Simulation summary

## rock-salt KBr in Fm-3m
mTASK results
photon energy at which the absorption coefficient reaches 10 μm⁻¹: 9.857 eV
R at 589 nm: 3.139 %
optical constant n at 589 nm: 1.431
optical extinction coefficient at a wavelength of 589 nm: 0.000
optical constant n at 193 nm: 1.525
optical extinction coefficient at a wavelength of 193 nm: 0.000
expt.: refractive index = 1.52 (mid-IR optics)

## MnCr2GeSe6 in No. 146, neutral vacant Cr site (site 2 of 2), 30-site supercell
r2SCAN+rVV10 results
DOS within ~0.4 eV of EF: 0.373 states/eV per atom
spin polarization near EF: 45.51 %
net spin magnetic moment per cell: 25.64 μ_B
largest local magnetic moment (spin contribution): 4.034 μ_B

## 1T-PdSe2 in P-3m1, sheet, 1 layer
HSEsol results
electron affinity χ: 4.8 eV
expt.: PdSe2 (Pbca): electron affinity = 4.35 eV (nanostructure, 10.5 nm thick nanosheet)

## La2LuScO6 in No. 187
r2SCAN meta-GGA results
formation energy per atom: -3.7 eV per atom